| Formula | Symmetry | System | Functional | Remark | Result |
|---|---|---|---|---|---|
| Sr2Pt4AlSi3 | C222 | substitutional europium impurity at the strontium site, 1 out of 6 | BEEF-vdW | - | N(E) within ~0.4 eV of EF 0.724 states/eV per atom; spin polarisation in the vicinity of the Fermi level 25.56 %; net μ_spin per cell 6.897 Bohr magnetons; largest single-site spin moment (m_max) 6.495 Bohr magnetons |
| Au3In4 | I-43d | - | r2SCAN+SOC | doubtful | N(E) within ~0.4 eV of EF 0.287 states/eV per atom |
| La2Ni3AlGe4 | P-4m2 | substitutional gallium impurity at the germanium site (site 1 of 3), doped with 25% gallium | LDA | - | N(E) within ~0.4 eV of EF 0.483 states/eV per atom |
| Y6GeP2Se3 | P-1 | - | HSE06 | - | N(E) within ~0.4 eV of EF 0.247 states/eV per atom |
| phi-AgIn2 | I4/mcm | substitutional gold impurity at the silver site, 1 out of 8 | r2SCAN+D3(BJ) | - | N(E) within ~0.4 eV of EF 0.356 states/eV per atom |
| Cu2TiTe3 | - | substitutional iodine impurity at the tellurium site (next to 3 Cu and 2 Ti) in a sheet, doped with 16.7% iodine | r²SCAN | - | N(E) within ~0.4 eV of EF 0.572 states/eV per atom |
| TaNb4Si3 | I4/mcm | - | HSE06 | - | N(E) within ~0.4 eV of EF 0.407 states/eV per atom |
| Zr2BTe | P63/mmc | neutral Te vacancy, 32-atom cell | MS-PBEl | - | N(E) within ~0.4 eV of EF 0.501 states/eV per atom |
| ZrPd6Ga | P4/mmm | substitutional copper impurity at the palladium site (next to 2 Ga, 8 Pd and 2 Zr), 1 out of 24 | PBEsol | doubtful | N(E) within ~0.4 eV of EF 0.377 states/eV per atom |
| Ta2Mo5C3N4 | P-6m2 | substitutional boron impurity at the carbon site (next to 3 Mo and 3 Ta), doped with 11.1% boron | r2SCAN+SOC | - | N(E) within ~0.4 eV of EF 0.424 states/eV per atom |
| Ti4Mo2Si5 | C2/c | substitutional antimony impurity at the silicon site (next to 4 Mo, 3 Si and 3 Ti), 1 out of 20 | HSE06 | - | N(E) within ~0.4 eV of EF 0.322 states/eV per atom |
| Sn2Ge3 | C2/c | Bi substituting for Sn (next to 4 Ge), 1 in 12 | PBEsol | - | N(E) within ~0.4 eV of EF 0.182 states/eV per atom |